Calculated properties

r²SCAN+rVV10 predicts that the reaction O-H* + Hf(MeCp)2Me2 → O-Hf(MeCp)2Me* + CH4 (Hf(MeCp)2Me2 = dimethylbis(methylcyclopentadienyl)hafnium) at a full inhibitor layer of bis(dimethylamino)dimethylsilane (bound by SiMe2(NMe2)2 + H* → SiC4H12N* + C2H7N; 2.1 per nm²), less one molecule per cell, on amorphous SiO₂ surface with an OH density of 4.1 nm⁻² (A = 1.45 nm² per cell) (remark: one patch of a glass that a learned potential made; the reference layer relaxed to a lower form; the slab has a lower form) has a Bader charge of the reacting O atom at the transition state of -1.50 e, a Bader charge of the reacting H atom at the transition state of 0.54 e, a Bader charge of the reacting Hf atom at the transition state of 2.18 e and a Bader charge of the reacting C atom at the transition state of -0.51 e.